compound  case  method  remark  ⁴⁵Sc isotropic hfc constant [MHz]  ⁴⁵Sc dipolar hyperfine coupling constant T (A∥ = a_iso + 2T) [MHz]
ferroelectric orthorhombic HfO2  substitutional aluminum on the hafnium site paired with substitutional scandium on the hafnium site, charge -1, spin 1/2, about C1 symmetry, nucleus: Sc with 7 O at 2.04 to 2.57 Å, part of the defect, 2.57 Å from the atom with the most spin  hybrid DFT (HSE06)  transition-metal guests' couplings missed their lab check; this charge is never the stable one; the electron may be partly the host's own  -4.76  1.26